Q: What does r²SCAN+rVV10 give for potassium osmate(VI) [No. 55]?
A: The density is 5.32 g/cm³, the energy above competing phases is 49 meV/atom and the cohesive energy is 4.67 eV/atom.

Q: What does PBEsol give for B4 Mg3 O1 [No. 166]?
A: The resistivity at 300 K of a square wire 8 nm wide is 20.3 μΩ cm.